According to HSE06 hybrid DFT, interstitial oxygen near the interface between amorphous Al₂O₃ and the underlying amorphous SiO₂ (3.4 Å inward from interface 1 in amorphous Al₂O₃, bonded to 1 O + 1 Si at q = +1 and to 2 Si at q = -2) (remark: one site in one model; includes a wider rearrangement of the stack; the defect moves or rebonds away from this site; not converged with the cell's size; an unsure charge correction; its depth differs with its charge; this method missed its lab check) has an effective correlation energy U (charge -1) of -2.70 eV.